According to r2SCAN+rVV10, Cs6OCl4 [R-3c] has a conduction-band effective mass of 0.44 mₑ. At the DFT-r2SCAN level, rhombohedral Ba2CaV2O8 [#166] shows a conduction-band effective mass of 2.40 mₑ.